Simulation summary

Task: estimate the r²SCAN+rVV10+SOC result for a neutral Sb-on-Bi antisite (Sb_Bi) in triclinic IrBiSb (P-1, No. 2) (36-atom supercell, referenced to the pure elements) (remark: doubtful: it includes the strain energy of another functional's geometry).
Answer: E_form -0.56 eV

Q: What does r²SCAN+rVV10 give for orthorhombic Y5Rh2Pt (Fmmm, No. 69)?
A: The electronic density of states near the Fermi level (within about 0.4 eV) is 0.768 states/eV per atom.

Task: estimate the DFT (LDA) result for the (0001) surface of NbCo2Ni (R-3m) (18.5 Å film).
Answer: electronic density of states near the Fermi level (within about 0.2 eV) 1.005 states/eV per atom, spin polarisation of the electronic states near the Fermi level -27.29 % and highest spin moment of any atom 0.686 Bohr magnetons

Q: What does r²SCAN+D3(BJ) give for a 2D sheet of hexagonal In2SeS (P63mc, No. 186) (4L)?
A: The ionization energy is 5.82 eV.

Q: What does DFT-r2SCAN give for tetragonal BeZnCuGaSe4 (I-4, No. 82)?
A: The volume is 20.8 Å^3/atom.

Q: What does SevenNet-l3i5 (machine-learned potential) give for a (11-20) slab of rhombohedral Ti3TaC2N2 (R-3m, No. 166) (4.6 Å thick)?
A: The specific surface energy is 2.99 J/m².

Task: estimate the mTASK result for the neutral Mg vacancy (V_Mg) (site 2 of 5) in tetragonal CaMg14Hf (P4/mmm, No. 123) (periodic cell with 32 atoms).
Answer: electronic density of states near the Fermi level (within about 0.4 eV) 0.470 states/eV per atom

Task: estimate the DFT-PBEsol result for La2Y6Ag3Au (I4mm).
Answer: E_f -0.30 eV atom⁻¹